DFT results

| formula | symmetry | theory | volume [Å³/atom] |
|---|---|---|---|
| Fe2Co5NiPd4 | Cm | EAM (force field) | 12.6 |